fluorinated w-ZnO(10-10) (11.9 F/nm²), reaction Zn(OiPr)* + F* + iPrOH(g) → Zn(OiPr)2* + HF(g) at a top Zn atom (originally bonded to 4 F and 1 O), 1.34 nm^2 surface supercell by HSE06-D3(BJ)//r2SCAN+rVV10 (remark: not checked against measurements; the surface is metastable, as it has a lower form) -> reaction energy of the ligand's uptake -0.03 eV
a-Al2O3 with a surface OH coverage of 7.2 per nm², reaction [C4H9O3P]H* + Hf(NMe2)4 → [C4H9O3P]Hf(NMe2)3* + HNMe2 (Hf(NMe2)4 = tetrakis(dimethylamido)hafnium) at a full inhibitor layer of butylphosphonic acid (bound by BuPO3H2 + OH* → PC4H10O3* + H2O; 5.4 per nm²), 1.11 nm² slab cell, gas phase at 10 Pa by transition-state theory on rev-vdW-DF2//r2SCAN+rVV10 (remark: not checked against measurements; a chelated product may be lower; a product has no bond to the surface, and might desorb; one patch of a glass that a learned potential made; other bonds change too; the reference layer relaxed to a lower form; the slab has a lower form; with estimated vibrations) -> Arrhenius activation energy of desorption of the gaseous product (250 °C) 0.47 eV, log10 of the rate constant of desorption of the gaseous product in s⁻¹ (250 °C) 12.3
TaNF3* + H* → TaNF2* + HF* on the N-terminated ε-TaN(10-11) surface by harmonic transition-state theory on RPBE//rev-vdW-DF2 (remark: freeing the products takes more than this barrier; probably too high; only an estimate, as no saddle converged; a reactant or product has no intact minimum) -> log10 of the forward rate constant in s⁻¹ (200 °C, per site at unit coverages) -11.7, log10 of the forward rate constant in s⁻¹ (300 °C, per site at unit coverages) -7.1, log10 of the forward rate constant in s⁻¹ (400 °C, per site at unit coverages) -3.9
CH3C(O)2CHC(CH3)O_ads on ruthenium (0001) by rev-vdW-DF2 -> net Bader charge on the adsorbate -1.29 e, work function change on adsorption (one adsorbate per 1.02 nm²) -0.61 eV, highest harmonic wavenumber of the adsorbate 3047 cm-1
CH3Cl/NiSi(010) (Ni/Si-terminated, axis convention b < a < c) by optB88-vdW//rev-vdW-DF2 (remark: the same calculation in rev-vdW-DF2 missed its lab check) -> adsorption energy (negative if bound) -0.42 eV, formation energy (against CH4(g), HCl(g) and H2(g)) 0.41 eV
the gas-phase reaction AsH2(NHtBu) → AsH2(NH2) + Me2C=CH2 by ωB97M-V//PBE0-D3(BJ) (remark: not checked against measurements) -> activation enthalpy at 298 K (one step) 284.4 kJ/mol, Gibbs energy of activation at 298 K and 1 bar (one step) 283 kJ/mol, Gibbs energy of activation at 500 K and 1 bar (one step) 283 kJ/mol, Gibbs energy of activation at 700 K and 1 bar (one step) 282 kJ/mol
a-InGaZnO (In:Ga:Zn = 1:1:2), Zn atom (bonded to 4 O; 2.76 Å from the defect) at an O vacancy holding two H (charge +2; as one H on metal and a hydroxyl; the missing O was bonded to 2 In and 2 Zn; nearest metals In at 2.0 Å, Zn at 2.5 Å, In at 2.8 Å, Zn at 3.1 Å and Zn at 3.5 Å) by HSE06 on r2SCAN geometries (remark: such values missed their lab check; a learned potential made the glass) -> quadrupole coupling C_Q of ⁶⁷Zn -28.4 MHz
Si(111) whose top-layer Si atoms each carry one H, etch step (*Si)3SiH + Cl2(g) → (*Si)3SiCl + HCl(g) (Cl2 replacing H), 1.15 nm^2 surface supercell by HSE06-D3(BJ)//r2SCAN+rVV10 (remark: not checked against measurements) -> adsorption energy before reaction (negative if bound) -0.24 eV, reaction energy (from the separated reactants to the separated products) -2.80 eV, reaction energy (from the separated reactants to the adsorbed products, before desorption) -2.93 eV, desorption energy of the gaseous product 0.13 eV
non-crystalline Ta2O5, reaction Ta-O + NH3 → Ta-NH2 + H-O of one molecule with one Ta-O bond, single 2.04 Å bond picked for low TS energy, attacked Ta 6-fold coordinated by O, leaving O 2-fold coordinated by Ta, bond angle at that O 110° by rev-vdW-DF2 on r2SCAN+rVV10 geometries (remark: barely checked against measurements; a learned potential made the glass; other bonds change too; probably about 0.2 eV too low, to judge by coupled cluster on molecules; the search is unsure in glasses with a metal; the attacked bond doesn't fully break) -> transition-state energy (relative to the free gas and the empty glass) 0.45 eV
dehydrated amorphous SiO2 surface exposing strained silicon atoms and bearing 1.4 free OH groups per square nanometer, Al atom (in C4H10Al; bonded to 2 C, and to O of the surface) of reacted AlEt3 (split into C4H10Al (on O) and C2H5 (on Si)), 0.69 nm⁻² coverage by HSE06 ΔSCF on r2SCAN+rVV10 geometries (remark: its lab check passed, but had no case like this; one small patch, and a learned potential made the glass; the surface is metastable, as it has a lower form; its calibration, in a metal, may not carry over; other products may be lower) -> core-level Al 2p3/2 binding energy (from the vacuum level of the adsorbate-free surface, calibrated to one measured line) 79.38 eV
wurtzite Al0.75Sc0.25N with B on 8.33% of the cation sites, (0001) film at +3% biaxial strain, one quasi-random Al32Sc12B4N48 cell, single domain by DFT (PBEsol) (remark: not checked against measurements) -> piezoelectric constant e33 3.45 C/m², piezoelectric constant e31 -0.52 C/m², piezoelectric constant e15 -0.08 C/m², piezoelectric constant e31,f of a clamped film -3.13 C/m²
CH3NC(CH3)NCH2 adsorbed on Al/Ni-terminated NiAl(110) by rev-vdW-DF2 (remark: this method missed its lab check) -> adsorption energy (negative if bound) -2.40 eV, formation energy (against CH4(g), NH3(g) and H2(g)) 3.74 eV
V_O defect in amorphous In-Ga oxide, In/Ga = 1/2, simulation cell of 180 atoms, sample ID 6 by DD-PBE0 + transition-state theory with r2SCAN prefactors (remark: a learned potential made the glass; not checked against measurements; corrected for the glass's own relaxation) -> activation energy of the defect's diffusivity (charge +2, 100 to 400 °C) 1.61 eV, log10 of the diffusivity's Arrhenius prefactor in cm²/s (charge +2, 100 to 400 °C) -0.7
isolated neutral V–I atom pair, μ < 0 if I is δ−, lowest-energy electronic solution found by scalar-relativistic r2SCAN -> dipole moment (0.7 Å apart) -4.03 D, dipole moment (0.8 Å apart) -2.75 D, dipole moment (0.9 Å apart) -2.07 D, dipole moment (1 Å apart) -1.03 D, dipole moment (1.1 Å apart) 0.06 D, dipole moment (1.2 Å apart) -0.23 D
C-type scandium oxide, titanium at the scandium position, site 8a, first coordination shell 6 × O, average site–O distance 2.12 Å by r2SCAN with HSE06 band edges (remark: this method missed its lab check) -> highest stable charge 1 e, lowest stable charge -1 e
atomic N adsorbed on fluorinated monoclinic ZrO2(-111), with 18.0 F per nm², adsorbate density 0.75 nm^-2 by RPBE-D3//r2SCAN+rVV10 (remark: not checked against measurements; distant slab atoms move, so it may depend on the cell's size; the surface is metastable, as it has a lower form; a bond of the surface opens) -> adsorption energy (negative if bound) -1.15 eV, adsorption energy (against half a free N2 molecule) 3.91 eV